{"formula": "CuBSeS", "sg": "Cc, monoclinic", "case": "hydrogen in an interstitial position (H(i)), in the growth that favours it most", "xc": "r²SCAN with HSE06 band edges", "E_form at the VBM (q = +1) [eV]": 1.44, "E_form at the VBM (q = -1) [eV]": 2.83}
{"formula": "ScRh3Ga2", "sg": "P-3m1, trigonal", "case": "(0001) surface, top layer a half layer of Rh, then Ga", "xc": "DFT (r2SCAN)", "half the trace of the surface stress tensor (tensile positive) [N/m]": 1.0}
{"formula": "Ca3CoRhO6", "sg": "R-3c, rhombohedral", "case": "(11-20) surface, top layer 2 Ca, then 2 O", "xc": "DFT (r2SCAN)", "surface formation energy [J/m^2]": 1.04}
{"formula": "CdAlSbTe", "sg": "R3m, rhombohedral", "case": "aluminum-on-cadmium antisite (Al(Cd))", "xc": "hybrid DFT (HSE06)", "(0/+) donor level above the valence band [eV]": 1.77, "(0/+) donor level below the conduction band [eV]": 0.01}
{"formula": "Co2Ta9S6", "sg": "P-62m, hexagonal", "case": "(11-20) surface, top layer S (out of Ta2S), then 2 Ta and Ta", "xc": "DFT (r2SCAN)", "electron work function [eV]": 3.35}
{"formula": "TiO2", "sg": "I41/amd", "case": "W migration by the interstitial mechanism, anatase, charge +6", "xc": "hybrid DFT (HSE06)", "remark": "In r2SCAN a form with the displaced host atom further from the guest, or the host further rearranged, lies up to 0.5 eV below the lowest compact form", "Em (3D) [eV]": 2.69}
{"formula": "Ta2Si", "sg": "I4/mcm, tetragonal", "case": "(100) surface, top layer a half layer of Si, then Ta", "xc": "DFT (r2SCAN)", "surface formation energy [J/m^2]": 3.12}
{"formula": "LuPd2Si2", "sg": "I4/mmm, tetragonal", "case": "(001) surface, top layer Lu, then Si and, on the other side, top layer Si, then 2 Pd", "xc": "DFT (r2SCAN)", "mean surface energy γ [J/m^2]": 1.80, "tensile surface stress averaged over both faces and all in-plane directions [N/m]": 0.1}
{"formula": "trigonal YOF", "case": "substitutional carbon impurity at the oxygen site (C(O))", "xc": "hybrid DFT (HSE06)", "remark": "further charges may be stable", "zero-phonon line energy E_ZPL for capture of an electron by the defect with charge +2 [eV]": 3.32, "Franck-Condon shift dFC for capture of an electron by a center of charge +2 [eV]": 1.42, "average phonon energy ⟨ħω⟩ for electron trapping at a defect of charge +2 [meV]": 67, "classical NMP barrier (e⁻ capture, initial charge state +2) [eV]": 0.64, "Eem (radiative e⁻ capture, initial charge +2) [eV]": 1.91, "free-to-bound emission linewidth at 300 K (electron capture in charge state +2) [eV]": 0.78}
{"formula": "CoNi7Si8", "sg": "P-1, triclinic", "case": "(01-1) surface, top layer Ni, then Si, Ni, Si, Si and Ni", "xc": "DFT (r2SCAN)", "Δz of surface Ni (positive away from the slab center) [Å]": -0.12}
{"formula": "NbSbF10", "sg": "P-1, triclinic", "case": "(010) surface, top layer F, then F and F, from the bulk band edges", "xc": "hybrid DFT (HSE06)", "VBM depth below vacuum [eV]": 12.12}
{"formula": "GaSe2", "sg": "P1, triclinic", "case": "substitutional phosphorus impurity at the selenium site (P(Se)), site 1a at 0.5 0.89 0.24, in the growth that favours it most", "xc": "r²SCAN+rVV10 with HSE06 band edges", "formation energy with the Fermi level at midgap [eV]": 0.84}